Simulation summary

We ran transition-state theory on rev-vdW-DF2//r2SCAN+rVV10 (no better than guessing on published processes) on the initial uptake of MoCl5 after the inhibitor benzenethiol (100 Pa; a layer with a one-molecule gap in each cell wherever it stays) on bare Mo(110) versus amorphous Si3N4 with 4.3 NH2 and 4.3 NH per nm² (precursor at 10 Pa) (remark: this method missed its lab check on sticking probabilities; first steps on ideal surfaces, not a film's selectivity; one patch of a glass that a learned potential made; the slab has a lower form; this approach missed its lab check on selectivity; uptake on Mo(110) may be too high; uptake on Si3N4 may be too high) and found that its log10 of the ratio of the uptake rate on Mo(110) to that on Si3N4 at 250 °C is 0.0, its log10 of the ratio of the uptake rate on Mo(110) to that on Si3N4 at 400 °C is 0.5 and its log10 of the ratio of the uptake rate on Mo(110) to that on Si3N4 at 550 °C is 2.4.